Simulation summary

optB86b-vdW run on NiPSe2S, sheet (remark: not the ground state; doubtful: it includes the strain energy of another functional's geometry) finished: alloy formation energy referenced to the corresponding NiPS₃ and NiPSe₃ sheets = 5.773 meV atom⁻¹